LDA predicts that Ta₄NbW [P4/mmm] has a DOS within ~0.2 eV of EF of 1.142 states/eV per atom.
HSE predicts that the (110) surface of Mg3Au2In [Pmc21] (4.0 Å film) (remark: doubtful) has a DOS within ~0.2 eV of EF of 0.398 states/eV per atom.
r²SCAN gives the (100) face of Ti₂RhSi₂ [P4/mbm] (film thickness 6.1 Å) a DOS within ~0.2 eV of EF of 0.749 states/eV per atom.
v2-sregTM gives the (11-20) surface of HfZrC [P3m1] (4.9 Å film) a DOS within ~0.2 eV of EF of 1.053 states/eV per atom.
HSE03 predicts that the (10-10) surface of hcp Ba [P63/mmc] (7.5 Å film) has a DOS within ~0.2 eV of EF of 2.070 states/eV per atom.
HSE predicts that the (001) face of D0a MoNi₃ (film thickness 4.4 Å) has a DOS within ~0.2 eV of EF of 0.373 states/eV per atom.
r²SCAN gives the (010) surface of Au4AgSn [C2/m] (13.2 Å film) (remark: doubtful) a DOS within ~0.2 eV of EF of 0.231 states/eV per atom.
GGA-PBEsol gives a slab cut parallel to the (10-10) plane of ScRuIn (about 11 Å thick, orientation given in the ordered crystal's axes, with cadmium in place of the outermost indium) a DOS within ~0.2 eV of EF of 0.759 states/eV per atom.
HSE12s gives the (001) face of AuBiTe [P2₁3] (film thickness 13.8 Å) a DOS within ~0.2 eV of EF of 0.368 states/eV per atom.
r2SCAN+rVV10 predicts that the (001) face of YbNi₄P₂ [P4₂/mnm] (film thickness 7.1 Å) has a DOS within ~0.2 eV of EF of 1.211 states/eV per atom.
vdW-DF2 predicts that the (100) face of Pd₆ZnSi [I4/mmm] (film thickness 10.1 Å) (remark: doubtful) has a DOS within ~0.2 eV of EF of 0.550 states/eV per atom.
HSE predicts that a (101) film of CrAl4 (about 12 Å thick ({215} on the underlying tetragonal axes)) has a DOS within ~0.2 eV of EF of 0.369 states/eV per atom, a degree of spin polarisation around EF of -22.77 % and a largest on-site spin moment of 3.457 μB.
BLYP gives the (100) face of CaRhGeSi₂ [I4mm] (film thickness 8.3 Å) (remark: doubtful) a DOS within ~0.2 eV of EF of 0.525 states/eV per atom.
HSE gives the (100) face of In₆GaSn₂ [C2/m] (film thickness 12.4 Å) (remark: doubtful) a DOS within ~0.2 eV of EF of 0.402 states/eV per atom.
optB88-vdW predicts that the (11-20) face of Ag₂Cu₄Al [R3m] (film thickness 5.5 Å) (remark: doubtful) has a DOS within ~0.2 eV of EF of 0.369 states/eV per atom.
GGA-PBEsol predicts that the (11-20) surface of CaZn [R-3m] (4.3 Å film) has a DOS within ~0.2 eV of EF of 1.125 states/eV per atom.